First-principles data

Q: What does r2SCAN meta-GGA give for Zr3Ti2Ge3 [P63/mcm]?
A: The imaginary part of the interband dielectric function at 0.5 eV is 47, the imaginary part of the interband dielectric function at 0.75 eV is 33, the imaginary part of the interband dielectric function at 1 eV is 25, the imaginary part of the interband dielectric function at 1.25 eV is 20, the imaginary part of the interband dielectric function at 1.5 eV is 19 and the imaginary part of the interband dielectric function at 2 eV is 25.